iron(II) oxide (space group No. 15); Boltzmann equation in r²SCAN+U; proportion of κ_lat due to intermode phonon tunnelling at 300 K (Boltzmann transport, r²SCAN+U): 3.47 %; mean relative phonon linewidth at 300 K (BTE, r2SCAN+U): 3.44 %